DFT results

compound; system; functional; remark; result
dissociative electron attachment to gas-phase SiHI₂ yielding H⁻ and SiI₂; -; r2SCAN-D4//ωB97X-D3(BJ); not checked against measurements; thermochemical threshold Eth(0 K) 1.60 eV
amorphous InGaZnO₄ quenched at 270 K/ps; 96 O atoms, sample 2, generated by quenching, no defect introduced; r²SCAN; "such values missed their lab check; a learned potential made the glass"; "average absolute nuclear quadrupole coupling constant C_Q of ¹⁷O across all sites 4.04 MHz; mean absolute ¹⁷O C_Q of the 57 OM3 sites (M = metal) 4.76 MHz; mean absolute ¹⁷O C_Q of the 39 OM4 sites (M = metal) 2.97 MHz"
interstitial C at the coincidence interface of RuAl(110) with Ta-terminated WC-type TaN(0001); 1 solute per 1.51 nm², 6:10 surface unit cell match, twist angle 24.7°, TaN strain 1.6% and -0.5%; r²SCAN; "this method missed its lab check; an idealized interface, with no sites tried inside the TaN; a lower, rearranged form isn't counted; the host has moments that may be an artifact; the conductor would break within itself first"; "free-surface minus interface segregation energy per solute atom (Rice-Wang, negative = embrittling), with the solute on the RuAl fracture surface 0.21 eV; ΔW_sep/A, solute on the RuAl fracture surface 0.02 J/m2"
bare (111) face of copper; "reaction Hf(NMe2)4 → C8H23HfN4* + H* (by C-H scission; Hf(NMe2)4 = tetrakis(dimethylamido)hafnium) at a full inhibitor layer of butylamine (bound by BuNH2 → C4H10N* + ½ H2; 6.1 per nm²), less one molecule per cell,, in-plane cell area 1.48 nm²"; r2SCAN+rVV10; "not checked against measurements; a product has no bond to the surface, and might desorb"; reaction energy to the adsorbed products, relative to the separated reactants 0.65 eV
gaseous EtOH; name: ethanol; r2SCAN-D4//ωB97X-D3(BJ); -; adiabatic ionisation potential (AIP) 9.93 eV
gas-phase ion-pair formation e⁻ + ZrMeCl2 → ZrCl2⁺ + CH3⁻ + e⁻; -; CCSD(T)//ωB97X-D3(BJ); not checked against measurements; thermochemical threshold Eth(0 K) 10.36 eV
first intermediate in the aqueous cleavage of the Si-Si bond of Si(AsH2)(SiH3)(OH)-SiH3 (a cluster model of silicon with arsenic) by OH⁻; "3 further explicit waters, etchant at 1 mol/L, associative path; at this point: adduct"; ωB97M-V/SMD//B3LYP-D4; -; "Si(central)–Si(leaving) Wiberg index 0.93; IAO partial charge of the central Si 0.89 e; leaving Si atom charge (IAO) 0.32 e"
aqueous-phase oxidation, with HO₂⁻ as the oxidant, of the germanium–silicon bond in the Ge(OSiH₃)₂(SiH₃)-SiH₃ cluster used to model SiGe under its native oxide; 3 extra explicit H2O, [etchant] = 1 M, multistep oxidation, not the lowest path found; r2SCAN-D4/SMD//B3LYP-D4; "this method missed its lab check; rough, as a constrained structure stands in for a saddle; ωB97M-V's barriers for Ge and SiGe are far above those from measured etch rates"; free energy of activation ΔG_act (25 °C, max. rise from reactants or any prior minimum) 29.9 kJ/mol
glassy Zn₂SiO₄; reaction Si-O + H2O → Si-OH + H-O of one molecule with one Si-O bond, at one 1.62 Å bond picked for a low transition state, with the attacked Si bonded to 4 O, and the leaving O to 1 Si and 2 Zn at angles of 95° and 142° to the bond, with the molecule beside it, before it reacts; r2SCAN+rVV10; "a learned potential made the glass; other bonds change too"; "d(Si–O) between the attacked and leaving atoms 1.63 angstrom; distance from the molecule-derived O to the attacked Si site 3.15 angstrom; separation of the migrating hydrogen from the molecule-derived oxygen 0.99 angstrom; O···H distance (leaving atom to transferred atom) 3.11 angstrom"
Ru(101̄5): cyclo[CCHCHCH(O)CHCH]* → cyclo[CCCHCH(O)CHCH]* + H*; -; rev-vdW-DF2; -; "breaking C-H bond distance at the TS 1.65 angstrom; ν_imag of the transition state (magnitude, slab frozen) 722 cm-1; net Bader charge of the adsorbate at the transition state -1.30 e; ZPE correction to Ea,fwd -0.18 eV"
two-atom system of uncharged Ge and Pb in free space; state: lowest found, energy reference: free atoms; scalar-relativistic ωB97M-V; not checked against measurements; "interatomic potential at 0.35 Å 9061.0 eV; interatomic potential at 0.4 Å 6252.9 eV; interatomic potential at 0.45 Å 4425.4 eV; interatomic potential at 0.5 Å 3159.8 eV; interatomic potential at 0.6 Å 1676.3 eV; interatomic potential at 0.7 Å 960.1 eV"
a-InZnO (In:Zn = 1:2); "Zn atom (neighbours O at 1.96, 1.99, 2.01 and 2.09 Å; nearest metal Zn at 3.03 Å), sample 1, generated by quenching, no defect introduced"; r2SCAN ΔSCF; "not checked against measurements; a learned potential made the glass"; Zn 2p core-level binding energy shift relative to the Zn average in the defect-free film 0.08 eV